Calculated properties

According to PBEsol, tetragonal (P42/nmc) HfO2 co-doped with 6.25 at.% Mg and 12.5 at.% Ta (cation basis) (zero stress, one Hf26Ta4Mg2O64 special quasirandom structure (SQS)) (remark: the same calculation in r2SCAN+rVV10 missed its lab check; the tetragonal cell is distorted, and is tetragonal only on average; functionals disagree widely) has a mean static permittivity (at fixed strain) of 47.4, a lowest principal static permittivity (at fixed strain) of 19.9, a middle principal static permittivity (at fixed strain) of 46.1 and a highest principal static permittivity (at fixed strain) of 76.1.

According to LDA, tetragonal (P42/nmc) HfO2 with Eu on 12.5% of the cation sites and compensating vacancies on 3.12% of the O sites (stress-free, one quasi-random Hf28Eu4O62 cell) (remark: the same calculation in r2SCAN+rVV10 missed its lab check; the tetragonal cell is distorted, and is tetragonal only on average) has a mean static permittivity (at fixed strain) of 34.3, a lowest principal static permittivity (at fixed strain) of 28.7, a middle principal static permittivity (at fixed strain) of 34.8 and a highest principal static permittivity (at fixed strain) of 39.4.